Computed values

Compound	Symmetry	Theory	Remark	Result
WSc2Y4O12	P1	vdW-DF2	doubtful	harmonic average of the effective mass of holes over crystal directions 3.587 m_e
Li2CdSnS4	I-42m	DFT-HSE06	-	ΔHf -0.95 eV atom⁻¹